1. W3Mo2 (0 0 1) (C2/m), 14.9 Å film: r2SCAN meta-GGA mean density of states in a window of roughly ±0.2 eV centred on E_F 0.591 states/eV per atom
2. Fe2SSe (P4mm), ultrathin sheet, 3 layers: PBE+D3(BJ) (remark: doubtful) mean density of states in a window of roughly ±0.2 eV centred on E_F 0.617 states/eV per atom
3. B2 RuTi (1 1 0) (Pm-3m), 6.5 Å film: r²SCAN+rVV10 mean density of states in a window of roughly ±0.2 eV centred on E_F 0.659 states/eV per atom
4. NbC (F-43m), (110) surface, 8.5 Å film: DFT (PBE) mean density of states in a window of roughly ±0.2 eV centred on E_F 0.422 states/eV per atom
5. YTaSi2 (0 1 0) (Pmc2_1), 15.9 Å film: RPBE mean density of states in a window of roughly ±0.2 eV centred on E_F 0.488 states/eV per atom
6. Ge5Si2C (P3m1), (11-20) surface, 5.7 Å film: DFT (PBE) (remark: doubtful) mean density of states in a window of roughly ±0.2 eV centred on E_F 0.176 states/eV per atom
7. TiTaC2 (11-20) (R-3m), 4.6 Å film: DFT (PBE) mean density of states in a window of roughly ±0.2 eV centred on E_F 0.514 states/eV per atom
8. Nb2WMo2 (C2/m): DFT (PBE) mean density of states in a window of roughly ±0.2 eV centred on E_F 0.527 states/eV per atom
9. rock salt zirconium mononitride (0 0 1) (Fm-3m), 4.6 Å film: DFT (PBEsol) mean density of states in a window of roughly ±0.2 eV centred on E_F 0.472 states/eV per atom
10. CoNiGeSi3, slab model of the (11-20) surface, about 8 Å thick, with Pd for the outermost Co: DFT-LDA mean density of states in a window of roughly ±0.2 eV centred on E_F 0.253 states/eV per atom
11. NiH (nickel monohydride) (Fm-3m), (0 0 1) surface, 9.3 Å film: DFT (PBE) (remark: doubtful) mean density of states in a window of roughly ±0.2 eV centred on E_F 0.543 states/eV per atom
12. 4H-elemental silver: SCC-DFTB (tight binding) mean density of states in a window of roughly ±0.2 eV centred on E_F 0.345 states/eV per atom, avg. Fermi velocity v_F 11.38 10⁵ m/s
13. TiMoN (I-4m2): DFT (PBEsol) mean density of states in a window of roughly ±0.2 eV centred on E_F 0.547 states/eV per atom
14. LiAg (0 0 1) (I4_1/amd), 7.5 Å film: PBE+D4 (remark: doubtful) mean density of states in a window of roughly ±0.2 eV centred on E_F 0.261 states/eV per atom
15. SrRuO3 (monostrontium ruthenate) (Pnma), (0 0 1) surface, 11.1 Å film: DFT (PBEsol) mean density of states in a window of roughly ±0.2 eV centred on E_F 0.925 states/eV per atom
16. Fe3Co2Pd (1 0 0) (Cmmm), 8.0 Å film: DFT (PBE) mean density of states in a window of roughly ±0.2 eV centred on E_F 0.904 states/eV per atom, spin polarization around the Fermi energy -68.02 %, max. atomic spin moment m_s 3.050 μ_B
17. RuNiSi4 (R-3m), (11-20) surface, 7.7 Å film: DFT (PBEsol) (remark: doubtful) mean density of states in a window of roughly ±0.2 eV centred on E_F 0.402 states/eV per atom
18. eta2-AlCu (1 0 0), 10.9 Å film: DFT (PBE) mean density of states in a window of roughly ±0.2 eV centred on E_F 0.324 states/eV per atom
19. TiPdGe (P-62m): AM05 mean density of states in a window of roughly ±0.2 eV centred on E_F 0.494 states/eV per atom
20. Y2BiO2 (1 0 1) (I4/mmm), 7.4 Å film: DFT-LDA mean density of states in a window of roughly ±0.2 eV centred on E_F 0.231 states/eV per atom
21. PdNi (R-3m): DFT (PBEsol) mean density of states in a window of roughly ±0.2 eV centred on E_F 1.691 states/eV per atom, avg. Fermi velocity v_F 2.729 10⁵ m/s, spin polarization around the Fermi energy -79.55 %
22. B20 nickel monosilicide (0 0 1), 8.9 Å film: r2SCAN meta-GGA mean density of states in a window of roughly ±0.2 eV centred on E_F 0.277 states/eV per atom
23. HfZrN2 (0 1 0) (C2/m), 8.1 Å film: PW91 (remark: doubtful) mean density of states in a window of roughly ±0.2 eV centred on E_F 0.596 states/eV per atom
24. HfZrSi2 (Pmn2_1): DFT (PBE) mean density of states in a window of roughly ±0.2 eV centred on E_F 0.245 states/eV per atom
25. Hf2TiC3 (P-3m1): DFT (PBEsol) mean density of states in a window of roughly ±0.2 eV centred on E_F 0.147 states/eV per atom, isotropic shear modulus μ (Hill approximation) 187.8 GPa, VRH Young's modulus 454.8 GPa, single-crystal elastic constant C11 506.1 GPa, single-crystal elastic constant C12 133.4 GPa, single-crystal elastic constant C13 149.2 GPa
26. TiNbO4 (1 0 0) (Cmmm), 6.6 Å film: DFT (PBE) mean density of states in a window of roughly ±0.2 eV centred on E_F 0.443 states/eV per atom
27. PtSeTe (P3m1): WC mean density of states in a window of roughly ±0.2 eV centred on E_F 0.339 states/eV per atom, avg. Fermi velocity v_F 4.894 10⁵ m/s
28. Cu3Au-type Cu3Pt (1 1 1), 6.5 Å film: DFT (PBE) (remark: doubtful) mean density of states in a window of roughly ±0.2 eV centred on E_F 0.346 states/eV per atom
29. AlVSe2S2 (Pm), ultrathin sheet, 1 layer: PBE+D3(BJ) (remark: doubtful) mean density of states in a window of roughly ±0.2 eV centred on E_F 0.388 states/eV per atom, spin polarization around the Fermi energy 40.22 %
30. ScGa (1 1 0) (Pm-3m), 14.2 Å film: r2SCAN meta-GGA mean density of states in a window of roughly ±0.2 eV centred on E_F 0.602 states/eV per atom
31. MnCoPtNi (Pmm2): DFT (PBEsol) mean density of states in a window of roughly ±0.2 eV centred on E_F 1.133 states/eV per atom, avg. Fermi velocity v_F 2.297 10⁵ m/s, spin polarization around the Fermi energy -14.86 %, max. atomic spin moment m_s 3.200 μ_B
32. NbIrSi (0 1 0) (Pnma), 7.6 Å film: DFT (PBEsol) mean density of states in a window of roughly ±0.2 eV centred on E_F 0.785 states/eV per atom